Simulation summary

[r2SCAN] Cd3PbS3Se (R3m): mean electron effective mass = 0.29 m_e
[HSE06] Fe5Ga4Si (P4/mmm) (remark: doubtful: it includes the strain energy of another functional's geometry): formation energy = 0.27 eV/atom